When LaGe (Pnma) is calculated with PBEsol, Reuss's bound at 300 K, the PBEsol Reuss bulk modulus KR at 300 K is 67.3 GPa.
When ScGa (Cmcm) is calculated with PBEsol, Reuss's bound at 300 K, the PBEsol Reuss bulk modulus KR at 300 K is 77.7 GPa.